DFT results

With harmonic transition-state theory on rev-vdW-DF2, we obtain for the step in which adsorbed CH3C(CH)CC(CH)CH3 and adsorbed O react to give adsorbed CH3C(C)CC(CH)CH3 and adsorbed OH on Ru(10-11) (remark: this method missed its lab check on barriers; close to its periodic image, so may depend on the cell's size) a log10 of the forward rate constant in s⁻¹ (200 °C, per site at unit coverages) of 0.7, a log10 of the forward rate constant in s⁻¹ (300 °C, per site at unit coverages) of 2.9, a log10 of the forward rate constant in s⁻¹ (400 °C, per site at unit coverages) of 4.5 and a log10 of the backward rate constant in s⁻¹ (300 °C, per site at unit coverages) of 4.9.
Calculations on a Zn atom (neighbours O at 1.95, 2.03, 2.04 and 2.49 Å; H at 1.69 Å; nearest metal In at 2.89 Å; 1.69 Å from the defect) at interstitial H (charge -1; as H on metal; nearest metals Zn at 1.7 Å, Zn at 1.8 Å, In at 2.1 Å, Zn at 3.1 Å and Zn at 3.7 Å) in non-crystalline In-Zn oxide of metal composition In:Zn = 1:2 with r2SCAN ΔSCF (remark: not checked against measurements; a learned potential made the glass; usually not the lowest form at this charge; without the cell's charged background, about 0.2 eV higher per unit of positive charge) yield a core-level Zn 2p binding-energy shift (relative to its element's mean in the defect-free film) of 0.13 eV.